Task: estimate the optB88-vdW//rev-vdW-DF2 result for cyclo[C(CF3)CHC(CF3)OSiO] adsorbed on Ir(111) (remark: the same calculation in rev-vdW-DF2 missed its lab check).
Answer: formation energy (against HF(g), CH4(g), H2O(g), SiH4(g) and H2(g)) 6.11 eV

Q: What does r2SCAN meta-GGA give for dissolved Cd in NiSi (Pnma) (rich limits set by the pure elements or spontaneous vacancies, ignoring other compounds) (remark: this method missed its lab check; this route is in doubt)?
A: The equilibrium activation energy of diffusion by Si vacancies, from its most stable site (Ni-rich) is 2.14 eV and the equilibrium activation energy of diffusion by Si vacancies, from its most stable site (Si-rich) is 3.09 eV.

Task: estimate the binary-encounter-Bethe (BEB) theory on G0W0 levels//ωB97X-D3(BJ) result for gaseous PH(iPr) (name: hydrido(isopropyl)phosphorus) (remark: this method missed its lab check).
Answer: peak total electron-impact ionization cross section 13.2 Å²

Q: What does r2SCAN on r2SCAN+rVV10 geometries give for a C atom (in C11H22HfN3; bonded to 2 C and Hf, and to Si of the surface) of reacted HfCp(NMe2)3 (split into C11H22HfN3 (on N and Si) and H (on N)) on adsorbate-free β-Si₃N₄(0001) (adsorbate coverage of 0.67 per nm²) (remark: the surface is metastable, as it has a lower form; other products may be lower)?
A: The Bader charge of C (ground state) is -0.75 e, the Bader charge of C (with the core hole, counting its charge) is -1.46 e and the adsorbate's gain of Bader electrons with the core hole (which overstates the charge transfer) is 0.21.

Task: estimate the PBEsol on HSE06 geometries result for a complex of an As substitutional on N and a Zn substitutional on Ga (AsN–ZnGa) in wurtzite GaN (#186) (charge 0, spin 1/2, about Cs symmetry, nucleus: Ga with 4 N at 1.93 to 1.97 Å, 3.24 Å from the atom with the most spin).
Answer: quadrupole coupling eQVzz/h of ⁶⁹Ga -7.56 MHz and net spin on the atom (in its Voronoi cell) 0.000 electrons

Q: What does B3LYP-D4/C-PCM give for the first transition state in the aqueous cleavage of the Al-N bond of Al(OH)2(H2O)-NH2 (a cluster model of AlN) by HCl (3 further explicit waters, etchant at 1 mol/L, its parts already together, a path on which the metal first binds the new group; at this point: Al-Cl forms and H transfer)?
A: The Al-N distance (bond to the leaving group) is 1.936 Å, the magnitude of the imaginary frequency is 574 cm-1, the Al-Cl distance (forming bond) is 3.171 Å and the angle between the forming bond and the bond to the leaving group is 75 degrees.

Q: What does G0W0@ωB97X-D3(BJ)//ωB97X-D3(BJ) give for gaseous N2F4 (name: tetrafluorohydrazine)?
A: The binding energy of occupied level 1 (counted from the highest, with levels of like energy grouped) is 13.1 eV, the binding energy of occupied level 2 (counted from the highest, with levels of like energy grouped) is 13.6 eV, the binding energy of occupied level 3 (counted from the highest, with levels of like energy grouped) is 16.3 eV, the binding energy of occupied level 4 (counted from the highest, with levels of like energy grouped) is 16.7 eV, the binding energy of occupied level 5 (counted from the highest, with levels of like energy grouped) is 17.1 eV and the binding energy of occupied level 6 (counted from the highest, with levels of like energy grouped) is 17.8 eV.

Q: What does PBEsol on HSE06 geometries give for a complex of a La substitutional on Zr and a missing O atom (LaZr–VO) in zircon (ZrSiO₄) (charge 0, spin 1/2, about Cs symmetry, nucleus: Zr with 8 O at 2.10 to 2.28 Å, 3.64 Å from the atom with the most spin) (remark: this charge is never the stable one; the isotropic part lacks core polarization)?
A: The axial ⁹¹Zr hyperfine coupling b (A∥ = a + 2b) is -2.65 MHz.

Q: What does HSE06 hybrid DFT give for P on Si's site near the interface of SiO2 on Si0.75Ge0.25(001) strained to Si (interface 1, depth 1.1 Å into a-SiO₂, 4 oxygen neighbors) (remark: one site in one model; one charge is only metastable; this method missed its lab check; includes rebonding)?
A: The mass-weighted displacement ΔQ between the charge states (+1/0) is 14.0 amu^½ Å.

Q: What does HSE06 hybrid DFT give for a single O vacancy in the near-interface region of an amorphous SiO₂/(2̄01)-oriented β-Ga₂O₃ structure (at a depth of 1.0 Å inside the β-Ga₂O₃, measured from interface 1) (remark: one site in one model; a metastable level; this method missed its lab check)?
A: The transition level above valence band of β-Ga2O3 (+2/+1) is 2.64 eV and the transition level above valence band of β-Ga2O3 (+1/0) is 2.27 eV.

Task: estimate the r2SCAN+rVV10 result for a free-standing (111) film of 6 cation layers cut from polar orthorhombic (Pca21) Hf0.5Zr0.5O2 (polar axis c, Hf and Zr in alternate planes, with 1 × (OH⁻ added on the positive face and H⁺ added on the negative face), doped with 1 Ge for Hf per 45 Å² cell, dopants in the outermost cation layer at the polarization's positive face) (remark: not checked against measurements).
Answer: mean effective coordination number of Ge 4.9, mean bond length of Ge 1.868 Å, mean Bader charge of Ge 2.43 e and mean change in the bond vectors far from the dopants 0.00 Å

Q: What does rev-vdW-DF2 give for the reaction Pt(CH3)3(Cp)* → Pt(cyclo[CCHCHCHCH])(CH3)3* + H* on Si-terminated PtSi(011) (axes b < a < c) precovered with 5.7 I per nm² (1.58 nm² surface supercell) (remark: this method missed its lab check on clean surfaces' barriers; the surface itself rearranges; the layer rearranges into a higher form than its reference, and a lower one may exist)?
A: The activation barrier from the adsorbed reactant is 1.87 eV.

Q: What does LAK on r2SCAN geometries give for an In atom (bonded to 5 O; 2.65 Å from the defect) at an O vacancy holding two H (charge +2; as one H on metal and a hydroxyl; the missing O was bonded to 3 In; nearest metals In at 1.9 Å, In at 2.3 Å, In at 2.7 Å, Zn at 3.3 Å and Zn at 3.4 Å) in amorphous In-Zn oxide (In:Zn = 1:1) (remark: such values missed their lab check, which had only other elements; a learned potential made the glass; includes a lasting rearrangement of the glass)?
A: The quadrupole coupling C_Q of ¹¹⁵In is -229 MHz.

Task: estimate the PBEsol on HSE06 geometries result for an Os substitutional on Al (OsAl) in wurtzite AlN (#186) (charge -1, spin 1, about C3v symmetry, nucleus: Al with 4 N at 1.88 to 1.90 Å, 5.42 Å from the atom with the most spin, mean of 3 alike).
Answer: quadrupole coupling eQVzz/h of ²⁷Al 2.07 MHz and net spin on the atom (in its Voronoi cell) 0.002 electrons

Task: estimate the r2SCAN + one-dimensional multiphonon theory with HSE06 coupling result for an Au substitutional on Zn (AuZn) in wurtzite ZnO (M_tot = 0 μ_B at q = +1, M_tot = 1 μ_B at q = 0) (remark: one vibration describes it poorly; from an extrapolated curve; such values missed their lab check badly, and real capture can be far faster).
Answer: direct multiphonon capture cross-section at 300 K (hole capture at charge 0) 2.8e-17 cm²

Q: What does r2SCAN ΔSCF on r2SCAN+rVV10 geometries give for a surface O atom (bonded to 2 Hf; accepting an H bond from N; 0.9 Å below the adsorbate-free surface's top heavy atom) beside reacted Hf(NMe2)4 (turned into C8H25HfN4 (with H from the slab, on N and O)) on monoclinic HfO₂(001) after amination, with bridge-bonded NH₂ at 3.8 nm⁻² and bridge-bonded OH at 3.8 nm⁻² (adsorbate coverage of 0.95 per nm²) (remark: its lab check passed, but had no case like this; the surface is metastable, as it has a lower form; other products may be lower)?
A: The core-level O 1s binding energy (from the vacuum level of the adsorbate-free surface, calibrated to one measured line) is 533.88 eV, the core-level O 1s binding-energy shift (relative to the substrate's own line) is -0.83 eV, the initial-state part of the O 1s shift (relative to the substrate's own line) is -0.74 eV and the final-state (screening) part of the O 1s shift (relative to the substrate's own line) is -0.09 eV.